compound, symmetry, system, theory, result
cubic Laves phase HfZn2, -, -, DFT-PBEsol, bulk modulus 125 GPa
ordered W0.5Mo0.5, No. 65, -1.2% biaxial strain in the (001) plane, WC, lowest optical phonon at the zone centre (negative if imaginary) 142.8 cm⁻¹
KScZr2O6, No. 38, on the lattice of KScTi2O6, DFT-PBEsol, hole mass (harmonic mean over directions) 1.580 m_e
La2ScBiO6, No. 123, at 3 GPa, DFT-PBEsol, lattice constant a 4.179 Å; lattice constant c 8.365 Å; density 7.134 g/cm³; mean distance to the nearest neighbour 2.196 Å; mean distance from the Bi site to its 6 nearest neighbours 2.130 Å
Cu2ScAl3O8, No. 166, -, DFT-PBEsol, formation energy -2.40 eV/atom
KLaZr2O6, No. 25, -, DFT-PBE, formation energy -3.20 eV/atom
manganese disulphide (MnS2), No. 227, "+1.5% uniaxial strain along [111], other dimensions held", DFT-PBEsol, net magnetic moment 0.95 μB/atom
TlGa2As3, No. 119, -, PET-OMat-S (machine-learned potential), lowest optical phonon at the zone centre (negative if imaginary) 36.98 cm⁻¹